First-principles data

Formula & Symmetry & Theory & Superconducting temperature by anisotropic Eliashberg theory [K] & experiment \\
\hline
Th-Tl compound ThTl3 & Pm-3m, no. 221 & anisotropic Eliashberg theory in PBEsol & 0.2 & superconducting temperature 0.87 K \\